Calculated properties

Sn2PbSeTe2 (#164) | HSE03 | calculated minimum direct energy gap: 0.343 eV
AsGaSc2N4 (#6) | SCAN | calculated minimum direct energy gap: 1.504 eV
PbCaF4 (#166) | HSE06@PBE | calculated minimum direct energy gap: 6.210 eV
In3Al2As5 (Imm2) | HSEsol | calculated minimum direct energy gap: 1.200 eV
Sc2InN3 (#164) | GW (G₀W₀@PBE) | calculated minimum direct energy gap: 3.128 eV
BaCaZr2O6 (#123) | DFT (PBE) | calculated minimum direct energy gap: 3.508 eV
Ga5AlP4As2 (#8), -3% isotropic strain within the (100) plane | HSE06@PBE | calculated minimum direct energy gap: 2.118 eV
HfSn3O8 (Cmmm), -1.5% biaxial strain in the (001) plane | HSE06@PBE | calculated minimum direct energy gap: 3.478 eV